- layer of C adatoms on the (110) surface of CoAl with mixed Al-Co termination, surface cell area 0.91 nm²: r2SCAN+rVV10//rev-vdW-DF2 (remark: not checked against measurements; the program warned about an electronic state; the slab's lower magnetic state isn't used) mean formation energy per adsorbate at 8.8 per nm², against CH4(g) and H2(g) 2.51 eV